Calculated properties

According to r²SCAN, Sc2MgO4 (space group Pnma) has a conduction-band density of states effective mass of 2.72 mₑ, a lightest principal electron mass of 0.92 mₑ, a m*e along the heaviest axis of 9.39 mₑ, an energy separation to the next conduction band at the CBM of 0.07 eV, a density of states effective mass of holes mdh of 3.29 mₑ and a mh* along the lightest direction of 1.75 mₑ. At the r2SCAN+rVV10 level, SnGeO3 (space group R-3) shows a conduction-band density of states effective mass of 3.61 mₑ, a lightest principal electron mass of 0.69 mₑ, a m*e along the heaviest axis of 3.89 mₑ, an energy separation to the next conduction band at the CBM of 1.52 eV, a density of states effective mass of holes mdh of 0.53 mₑ and a mh* along the lightest direction of 0.38 mₑ. According to r2SCAN+rVV10, CaI2 (space group P-3m1) has a conduction-band density of states effective mass of 2.28 mₑ, a lightest principal electron mass of 0.56 mₑ, a m*e along the heaviest axis of 2.89 mₑ, an energy separation to the next conduction band at the CBM of 1.87 eV, a density of states effective mass of holes mdh of 1.16 mₑ and a mh* along the lightest direction of 0.43 mₑ. At the r²SCAN level, SnGe2O5 (space group P-1) shows a conduction-band density of states effective mass of 0.95 mₑ, a lightest principal electron mass of 0.60 mₑ, a m*e along the heaviest axis of 1.53 mₑ, an energy separation to the next conduction band at the CBM of 1.79 eV, a density of states effective mass of holes mdh of 3.79 mₑ and a mh* along the lightest direction of 0.99 mₑ. According to r2SCAN+rVV10, ThCaAs2 (space group R-3m) has a conduction-band density of states effective mass of 0.81 mₑ, a lightest principal electron mass of 0.28 mₑ, a m*e along the heaviest axis of 0.29 mₑ, an energy separation to the next conduction band at the CBM of 1.99 eV, a density of states effective mass of holes mdh of 0.94 mₑ and a mh* along the lightest direction of 0.57 mₑ. At the r2SCAN+rVV10 level, Bi2Ni2TiMg (space group I-42d) shows a conduction-band density of states effective mass of 3.07 mₑ, a lightest principal electron mass of 0.81 mₑ, a m*e along the heaviest axis of 4.26 mₑ, an energy separation to the next conduction band at the CBM of 0.08 eV, a density of states effective mass of holes mdh of 0.83 mₑ and a mh* along the lightest direction of 0.67 mₑ. According to r2SCAN+U, MnTlIO6 (space group P312) has a conduction-band density of states effective mass of 6.50 mₑ, a smallest vertical gap to the next band up among states near the conduction band edge of 0.08 eV, a lightest principal electron mass of 4.53 mₑ, a m*e along the heaviest axis of 6.93 mₑ, an energy separation to the next conduction band at the CBM of 0.32 eV and a density of states effective mass of holes mdh of 0.87 mₑ. According to r2SCAN+D4, Li2BiO2(OH) (space group P21/m) has a conduction-band density of states effective mass of 1.45 mₑ, a smallest vertical gap to the next band up among states near the conduction band edge of 0.04 eV, a lightest principal electron mass of 0.30 mₑ, a m*e along the heaviest axis of 49.44 mₑ, an energy separation to the next conduction band at the CBM of 0.20 eV and a density of states effective mass of holes mdh of 1.40 mₑ. At the r2SCAN+rVV10 level, SnIBr (space group Pnma) shows a conduction-band density of states effective mass of 1.519 mₑ, a lightest principal electron mass of 0.25 mₑ, a m*e along the heaviest axis of 1.901 mₑ, an energy separation to the next conduction band at the CBM of 0.14 eV, a density of states effective mass of holes mdh of 2.468 mₑ and a mh* along the lightest direction of 1.149 mₑ. At the r2SCAN+D4 level, HfSeS2 (space group Pm) shows a conduction-band density of states effective mass of 1.52 mₑ, a smallest vertical gap to the next band up among states near the conduction band edge of 0.20 eV, a lightest principal electron mass of 0.14 mₑ, a m*e along the heaviest axis of 15.72 mₑ, an energy separation to the next conduction band at the CBM of 0.26 eV and a density of states effective mass of holes mdh of 2.24 mₑ. At the r²SCAN level, InSbO4 (space group Cmmm) shows a conduction-band density of states effective mass of 0.23 mₑ, a lightest principal electron mass of 0.20 mₑ, a m*e along the heaviest axis of 0.28 mₑ, an energy separation to the next conduction band at the CBM of 4.01 eV, a density of states effective mass of holes mdh of 1.67 mₑ and a mh* along the lightest direction of 1.24 mₑ. According to r²SCAN, Cd2Rb2TeO6 (space group C2/m) has a conduction-band density of states effective mass of 0.38 mₑ, a lightest principal electron mass of 0.34 mₑ, a m*e along the heaviest axis of 0.50 mₑ, an energy separation to the next conduction band at the CBM of 3.49 eV, a density of states effective mass of holes mdh of 12.98 mₑ and a mh* along the lightest direction of 3.77 mₑ. At the r2SCAN+rVV10 level, HfRb2I6 (space group P4/mnc) shows a conduction-band density of states effective mass of 4.55 mₑ, a lightest principal electron mass of 0.87 mₑ, a m*e along the heaviest axis of 1.95 mₑ, an energy separation to the next conduction band at the CBM of 0.00 eV, a density of states effective mass of holes mdh of 3.04 mₑ and a mh* along the lightest direction of 0.94 mₑ. At the r2SCAN+rVV10 level, Cd2LaTlSe4 (space group P-3m1) shows a conduction-band density of states effective mass of 0.19 mₑ, a lightest principal electron mass of 0.14 mₑ, a m*e along the heaviest axis of 0.40 mₑ, an energy separation to the next conduction band at the CBM of 1.69 eV, a density of states effective mass of holes mdh of 2.87 mₑ and a mh* along the lightest direction of 0.65 mₑ. At the r2SCAN+rVV10 level, Zr2N2ICl (space group R-3m) shows a conduction-band density of states effective mass of 2.88 mₑ, a lightest principal electron mass of 0.56 mₑ, an energy separation to the next conduction band at the CBM of 0.00 eV, a density of states effective mass of holes mdh of 1.66 mₑ, a mh* along the lightest direction of 0.49 mₑ and a splitting between the top two valence bands at the VBM of 0.00 eV. According to r2SCAN+rVV10, CrCl2 (space group Pnnm) has a conduction-band density of states effective mass of 15.62 mₑ, a lightest principal electron mass of 1.37 mₑ, an energy separation to the next conduction band at the CBM of 0.04 eV, a density of states effective mass of holes mdh of 12.93 mₑ, a mh* along the lightest direction of 6.79 mₑ and a highest hole effective mass in any crystal direction of 18.86 mₑ. According to r²SCAN, NbCr4N5 (space group P-6m2) has a conduction-band density of states effective mass of 1.71 mₑ, a lightest principal electron mass of 0.56 mₑ, a m*e along the heaviest axis of 2.16 mₑ, an energy separation to the next conduction band at the CBM of 0.04 eV, a density of states effective mass of holes mdh of 0.64 mₑ and a mh* along the lightest direction of 0.38 mₑ. At the r²SCAN level, ZnCd2TeO6 (space group P21/c) shows a conduction-band density of states effective mass of 0.23 mₑ, a lightest principal electron mass of 0.23 mₑ, a m*e along the heaviest axis of 0.23 mₑ, an energy separation to the next conduction band at the CBM of 3.05 eV, a density of states effective mass of holes mdh of 6.53 mₑ and a mh* along the lightest direction of 2.59 mₑ. At the r²SCAN level, SnLiN (space group P63mc) shows a conduction-band density of states effective mass of 0.92 mₑ, a lightest principal electron mass of 0.40 mₑ, a m*e along the heaviest axis of 0.55 mₑ, an energy separation to the next conduction band at the CBM of 0.87 eV, a density of states effective mass of holes mdh of 4.86 mₑ and a mh* along the lightest direction of 0.47 mₑ. According to r²SCAN, V2SnBaO8 (space group C2/m) has a conduction-band density of states effective mass of 7.36 mₑ, a lightest principal electron mass of 1.39 mₑ, an energy separation to the next conduction band at the CBM of 0.54 eV, a density of states effective mass of holes mdh of 3.63 mₑ, a mh* along the lightest direction of 1.29 mₑ and a highest hole effective mass in any crystal direction of 10.33 mₑ. At the r2SCAN+rVV10 level, RhAsTe (space group P213) shows a conduction-band density of states effective mass of 4.56 mₑ, a lightest principal electron mass of 1.42 mₑ, a m*e along the heaviest axis of 1.42 mₑ, an energy separation to the next conduction band at the CBM of 0.13 eV, a density of states effective mass of holes mdh of 1.67 mₑ and a mh* along the lightest direction of 0.31 mₑ. According to r2SCAN+rVV10, Sn4Se3Cl2 (space group P-3m1) has a conduction-band density of states effective mass of 0.31 mₑ, a lightest principal electron mass of 0.21 mₑ, a m*e along the heaviest axis of 1.11 mₑ, an energy separation to the next conduction band at the CBM of 1.19 eV, a density of states effective mass of holes mdh of 0.46 mₑ and a mh* along the lightest direction of 0.34 mₑ. At the r²SCAN level, LiMgBO3 (space group C2/c) shows a conduction-band density of states effective mass of 0.53 mₑ, a lightest principal electron mass of 0.43 mₑ, a m*e along the heaviest axis of 0.60 mₑ, an energy separation to the next conduction band at the CBM of 1.96 eV, a density of states effective mass of holes mdh of 5.46 mₑ and a mh* along the lightest direction of 1.59 mₑ. According to r2SCAN+D4, Ag2SO4 (space group Ccce) has a conduction-band density of states effective mass of 0.60 mₑ, a smallest vertical gap to the next band up among states near the conduction band edge of 1.83 eV, a lightest principal electron mass of 0.47 mₑ, a m*e along the heaviest axis of 0.90 mₑ, an energy separation to the next conduction band at the CBM of 2.18 eV and a density of states effective mass of holes mdh of 1.06 mₑ. At the r²SCAN level, WPbSr2O6 (space group P21/c) shows a conduction-band density of states effective mass of 0.60 mₑ, a lightest principal electron mass of 0.42 mₑ, a m*e along the heaviest axis of 0.92 mₑ, an energy separation to the next conduction band at the CBM of 0.31 eV, a density of states effective mass of holes mdh of 1.36 mₑ and a mh* along the lightest direction of 0.55 mₑ. According to r2SCAN+rVV10, RbSnIBr2 (space group P4/mbm) has a conduction-band density of states effective mass of 0.40 mₑ, a lightest principal electron mass of 0.04 mₑ, a m*e along the heaviest axis of 1.32 mₑ, an energy separation to the next conduction band at the CBM of 0.60 eV, a density of states effective mass of holes mdh of 0.12 mₑ and a mh* along the lightest direction of 0.05 mₑ. According to r²SCAN, KTe2O6 (space group C2/m) has a conduction-band density of states effective mass of 1.21 mₑ, a lightest principal electron mass of 0.92 mₑ, a m*e along the heaviest axis of 1.85 mₑ, an energy separation to the next conduction band at the CBM of 0.91 eV, a density of states effective mass of holes mdh of 6.65 mₑ and a mh* along the lightest direction of 2.97 mₑ. At the r2SCAN+rVV10 level, AuTeI (space group P21/c) shows a conduction-band density of states effective mass of 0.69 mₑ, a lightest principal electron mass of 0.30 mₑ, a m*e along the heaviest axis of 1.74 mₑ, an energy separation to the next conduction band at the CBM of 0.39 eV, a density of states effective mass of holes mdh of 4.68 mₑ and a mh* along the lightest direction of 0.64 mₑ. According to r²SCAN, ilmenite SnZnO3 has a conduction-band density of states effective mass of 0.23 mₑ, a lightest principal electron mass of 0.23 mₑ, a m*e along the heaviest axis of 0.24 mₑ, an energy separation to the next conduction band at the CBM of 4.09 eV, a density of states effective mass of holes mdh of 12.22 mₑ and a mh* along the lightest direction of 2.25 mₑ. At the r²SCAN level, Al2Ga4O9 (space group C2/m) shows a conduction-band density of states effective mass of 0.32 mₑ, a lightest principal electron mass of 0.30 mₑ, a m*e along the heaviest axis of 0.34 mₑ, an energy separation to the next conduction band at the CBM of 2.65 eV, a density of states effective mass of holes mdh of 5.80 mₑ and a mh* along the lightest direction of 2.45 mₑ. At the r²SCAN level, monoclinic Cu2SiS3 shows a conduction-band density of states effective mass of 0.32 mₑ, a lightest principal electron mass of 0.23 mₑ, a m*e along the heaviest axis of 0.43 mₑ, an energy separation to the next conduction band at the CBM of 0.62 eV, a density of states effective mass of holes mdh of 2.05 mₑ and a mh* along the lightest direction of 0.68 mₑ. According to r²SCAN, NaCuZrS3 (space group Cmcm) has a conduction-band density of states effective mass of 1.64 mₑ, a lightest principal electron mass of 0.31 mₑ, a m*e along the heaviest axis of 6.07 mₑ, an energy separation to the next conduction band at the CBM of 0.13 eV, a density of states effective mass of holes mdh of 1.69 mₑ and a mh* along the lightest direction of 0.30 mₑ.